Simulation summary

InGaSb2 (P3m1), (11-20) surface, 8.9 Å film; LAK; conduction band minimum below the vacuum level 3.7 eV
tetragonal Mg₃ZnS₄ (P4/mmm), (110) surface, 7.6 Å thick; MACE-MPA-0 (machine-learned potential); specific surface energy 0.4 J/m²